Crystal & Symmetry & Functional & Calculated electronic band gap [eV] \\
\hline
Ca$_{2}$CdSb$_{2}$ & Cmc2$_{1}$, no. 36 & HSE12s & 0.8 \\